Crystal & Space group & Functional & Result \\
\hline
orthorhombic Ti$_2$MoWSi$_8$ & C222, No. 21 & GGA-PBEsol & volume 13.5 Å³ per atom \\
L10 PdPt & - & rSCAN & calculated E$_{gap}$ 0.00 eV \\